Computed values

oxygen vacancy near the a-SiO₂/β-Ga₂O₃(-201) interface, 3.0 Å from interface 2 on the β-Ga₂O₃ side, 4-fold Ga-coordinated site by HSE06 hybrid DFT (remark: one site in one model; this method missed its lab check) => isotropic Ga-69 hyperfine coupling of the atom with the most spin (charge state -1) 4769.5 MHz
ZnSe, Se self-interstitial, net magnetization 1 μB (q = +1), 0 μB (q = 0) by HISS => mass-weighted displacement ΔQ between the charge states (+1/0) 3.43 amu^½ Å, largest displacement of an atom between the charge states (+1/0) 0.19 Å
thermal ALD of CuAl on Al/Cu-terminated η2-CuAl(001) (axes b < c < a) from [Cu(Me-amd)]2, then Al(CH3)3, then H2, doses: 10 Pa for 2 s then 100 Pa for 10 s then 100 Pa for 10 s, with 5 s purges, Me-amd: N,N'-dimethylacetamidinate by a mean-field microkinetic model on RPBE//rev-vdW-DF2 (worse than guessing on published processes) (remark: this model missed its lab check; growth from the precursor alone may be false; the precursor already loosens a ligand as it lands; the model has no sink for the precursor's carbon, so any that stays limits growth; saturation is unsure, as dense layers rebuild the surface; self-limited growth, off the film's composition, with solid C favoured) => net Al growth per cycle (200 °C) 0.064 atoms/nm², net Cu growth per cycle (200 °C) 3.0 atoms/nm²
In₂O₃ with an amorphous structure, O atom (bonded to 4 In; 3.54 Å from the defect) at two interstitial H from a split H2 (charge 0; as one H on metal and a hydroxyl; the metals nearest to either H are In at 1.7 Å, In at 2.7 Å, In at 2.8 Å, In at 2.9 Å and In at 3.2 Å) by HSE06 on r²SCAN geometries (remark: such values missed their lab check; a learned potential made the glass; includes a lasting rearrangement of the glass) => quadrupole coupling C_Q of ¹⁷O 2.60 MHz
wurtzite CdSe (P6₃mc), Nb substitutional on Cd by r²SCAN+rVV10 with HSE06 band edges (remark: a further charge may be stable) => lowest stable charge 0.00 e
θ-Al2O3 (C2/m), interstitial H, charge +1, Cs symmetry, local vibrational mode: the highest of 2, mainly a stretch of O-H by RPBE at r²SCAN's lattice => harmonic wavenumber 3483 cm-1
Si-doped MgZnO₂ (Pmc2₁), 12.5% Si_Zn, 2.6×10²¹ cm⁻³, ordered alloy, periodic array of neutral dopants, at the undoped r2SCAN lattice, a competing form, site symmetry m by r2SCAN meta-GGA (remark: not checked against measurements) => energy relative to the preferred form with site symmetry m 0.44 eV, mean nearest-neighbor distance of Si 1.662 Å, shortest nearest-neighbor distance of Si 1.661 Å, longest nearest-neighbor distance of Si 1.664 Å, displacement of Si from the lattice site 0.04 Å
cubic Y₂O₃, H interstitial neighboring a Ge substitutional on Y, charge -1, spin 1/2, on the Y site with 6 O at a mean 2.28 Å, about C1 symmetry, nucleus: Y with 6 O at 2.13 to 2.37 Å, 3.42 Å from the atom with the most spin by PBEsol on HSE06 geometries (remark: this charge is never the stable one; the isotropic part lacks core polarization) => isotropic ⁸⁹Y hyperfine coupling a -4.43 MHz, axial ⁸⁹Y hyperfine coupling b (A∥ = a + 2b) -1.12 MHz
α-cristobalite SiO2(101) with 4.9 single silanols per nm², band of the Hf-O stretch of OH bonded to Hf (mixed with the motion of the slab's own bonds; one mode per cell) at the reacting site after the step O-HfBr3* + H2O → O-HfBr2(OH)* + HBr (earlier: HfBr4 binds at O-H and loses Br as HBr), 1.6 nm² cell by r²SCAN+rVV10 (remark: the product may have lower forms; less sure, as it couples to atoms that were held) => share of the named motion in the band 45 %
SiH₂Cl₂* on TaSi₂(10-12) (Si-terminated) with 7.9 Br per nm² pre-adsorbed, surface cell area 1.53 nm² by optB88-vdW//rev-vdW-DF2 (remark: the same calculation in rev-vdW-DF2 missed its lab check on clean surfaces; the surface itself rearranges; an adsorbed state may be short-lived; it may split as it lands; the layer has a lower arrangement that the search missed; may include a further rebuilding of the surface) => adsorption energy (negative if bound) -0.43 eV
aqueous cleavage of the Ti-N bond of Ti(OH)3-NHTi(OH)3 (a cluster model of the oxidised surface of a nitride of Ti) by HF2⁻ with NH4⁺, 3 more waters included explicitly, 1 mol dm⁻³ etchant with its components already associated, metal first takes up the new ligand by ωB97M-V/SMD//B3LYP-D4 (remark: this method missed its lab check; rough, as its top isn't a saddle; the metal has fewer neighbors than in many solids, so may react far more easily than its film; the metal may hold too few waters; ωB97M-V's barriers on metals are below measured ones; forms with a further bridge, which can be much lower, were left out) => Gibbs energy barrier at 25 °C (largest rise from the reactants or any minimum reached first) 23.5 kJ/mol, log10 of the Eyring rate per bond in s⁻¹ (25 °C, 1 mol/L of preassociated etchant) 8.7
CH₃CH₂O/Ru(0001) precovered with cod at a density of 1.3 nm⁻², 1.59 nm² cell, cod: 1,5-cyclooctadiene by rev-vdW-DF2 => shortest bond from adsorbate O to surface Ru 2.15 Å, C-H bond length within the adsorbate 1.10 Å, C-C bond length within the adsorbate 1.51 Å, C-O bond length within the adsorbate 1.44 Å
dimerized Ge(100)-(2×1), θ(H) = 1 ML, one H on every dimer atom, reaction Ge-H* + Zr(NMe2)4 → Ge-NMe2* + ZrH(NMe2)3 (ligand's swap with surface hydrogen), 1.28 nm² surface cell by transition-state theory on r²SCAN+rVV10 (remark: not checked against measurements; the products lie above the transition state) => log10 of the rate constant of crossing the barrier in s⁻¹ (from the adsorbed state, 100 °C) 2.4, log10 of the rate constant of crossing the barrier in s⁻¹ (from the adsorbed state, 200 °C) 4.3, log10 of the rate constant of crossing the barrier in s⁻¹ (from the adsorbed state, 300 °C) 5.6, log10 of the rate constant of crossing the barrier in s⁻¹ (from the adsorbed state, 400 °C) 6.5
6-cation-layer rutile (P42/mnm) SnO₂(110) slab in vacuum, bare 2×1 supercell of 43 Å² with 1 Ge substituting for Sn, dopants in cation layer 2 from the surface by r²SCAN+rVV10 (remark: not checked against measurements) => mean change on doping in the bond vectors of cation layer 1 (counted from the face near the dopants) 0.04 Å, mean change on doping in the bond vectors of cation layer 2 (counted from the face near the dopants) 0.07 Å, mean change on doping in the bond vectors of cation layer 3 (counted from the face near the dopants) 0.05 Å, mean change on doping in the bond vectors of cation layer 4 (counted from the face near the dopants) 0.01 Å, mean change on doping in the bond vectors of cation layer 5 (counted from the face near the dopants) 0.01 Å, mean change on doping in the bond vectors of cation layer 6 (counted from the face near the dopants) 0.00 Å
the reaction CH3CH2OH* → CH2CH2OH* + H* on Mo(110) precovered with 4.5 N(CH3)2 per nm², 1.12 nm² cell by rev-vdW-DF2 (remark: the layer rearranges into a higher form than its reference, and a lower one may exist) => C-H distance in the transition state (breaking bond) 1.53 Å, magnitude of the transition state's imaginary frequency (rigid slab) 1085 cm-1, net Bader charge on the adsorbate in the transition state -0.41 e, zero-point correction to the forward barrier -0.17 eV
Co on Ta(110)-supported pseudomorphic bilayer Ti (one adatom) by DFT (PBEsol) (remark: functionals disagree on its spin; the added element's arrangement is assumed) => distance to the nearest Ti atom (at the easiest hop's saddle) 2.17 Å, height above the clean surface's outermost atom (at the easiest hop's saddle) 1.58 Å, magnitude of its Hirshfeld spin moment (at the easiest hop's saddle) 0.00 μB
fluorinated m-ZrO₂(-111), F areal density 18.0 × 10¹⁴ cm⁻², top Zr atom (originally bonded to 6 F; already out on the surface, 6.4 Å from its lattice site) carrying 1 CO, rebuilt surface geometry, in-plane cell area 1.33 nm² by r²SCAN+rVV10 (remark: a state may be metastable; the surface has many rebuilt forms, and lower ones may exist; the surface is metastable, as it has a lower form) => Bader charge of the Zr atom 2.82 e, total Bader charge of the ligands 0.07 e, outward displacement of the Zr atom -0.20 Å, length of the Zr atom's shortest bond to the surface 2.02 Å, number of the Zr atom's remaining bonds to the surface 3
MoP (P-6m2), dissolved Mn, rich limits set by the pure elements or spontaneous vacancies, ignoring other compounds by r2SCAN meta-GGA (remark: this method missed its lab check; this route is in doubt) => equilibrium activation energy of diffusion by P vacancies, from its most stable site (Mo-rich) 4.36 eV, equilibrium activation energy of diffusion by P vacancies, from its most stable site (P-rich) 8.60 eV
Pd at the Σ19 (331) symmetric tilt boundary about the [1-10] axis in fcc Cu, 1 solute atom per 1.11 nm² by RPBE (remark: only its sign in r2SCAN was checked against measurements) => Rice-Wang change in the work of separation per solute atom (negative if embrittling) (solute at its most stable site on either fracture surface) 0.06 eV
interstitial Sb in amorphous ZrB₂, starting positions at the largest voids, after relaxation, mean over sites by r2SCAN meta-GGA (remark: this method missed its lab check; a learned potential made the glass; some hops end in hardly any well; single hops understate the barrier to diffusion) => barrier of the easiest single hop 2.60 eV, solution energy at the easiest hop's saddle (against bulk Sb) 4.83 eV
a-InGaZnO (In:Ga:Zn = 1:1:4), Zn atom (bonded to 4 O; 3.77 Å from the defect) at an O vacancy with one H 3.6 Å away (charge -1; as H on metal; the missing O was bonded to 2 In and 2 Zn; the metals nearest to the vacant site are In at 1.8 Å, In at 2.1 Å, Zn at 2.3 Å, Zn at 2.4 Å and In at 3.5 Å) by r2SCAN meta-GGA (remark: not checked against measurements; a learned potential made the glass; it may ionize in a larger cell; metals trap two of the electrons, and in HSE06 such forms are almost never as stable as charge +1; without the cell's charged background, about 0.2 eV higher per unit of positive charge; with the core hole its sign may differ) => initial-state Zn 1s binding-energy shift (relative to its element's mean in the defect-free film) -0.25 eV, initial-state Zn 1s binding-energy shift (relative to the same atom without the defect) -0.19 eV
monoclinic HfO₂ (P2₁/c), Ta substitutional on Hf neighboring a Mg substitutional on Hf, charge 0, spin 1/2, about C1 symmetry, nucleus: Hf with 7 O at 2.03 to 2.21 Å, 2.17 Å from the atom with the most spin by HSE06 hybrid DFT (remark: this charge is never the stable one; the isotropic part lacks core polarization) => principal ¹⁷⁷Hf hyperfine value (smallest in size) -17.9 MHz, principal ¹⁷⁷Hf hyperfine value (middle in size) -18.6 MHz, principal ¹⁷⁷Hf hyperfine value (largest in size) -20.9 MHz
cadmium-doped γ-InSe, R3m, with Cd substituting for 6.25% of the In atoms (1.1×10²¹ /cm³), 3D bulk layered phase, charge-neutral ordered dopants, site bonded to 3 Se and 1 In, lower half of its layer along z, undoped r2SCAN+rVV10 cell, 3m dopant site, no spin-orbit by LAK on r²SCAN+rVV10 geometries (remark: not checked against measurements; another form is close in energy, and other methods may prefer it) => magnetic moment per dopant 0.70 μB, magnetic moment on Cd 0.04 μB, magnetic moment on Cd's neighbors 0.21 μB
interstitial Mn in amorphous InGaZnO₄, E_F at midgap by HSE06 on r²SCAN geometries (remark: not checked against measurements; a learned potential made the glass) => most stable charge state 3 e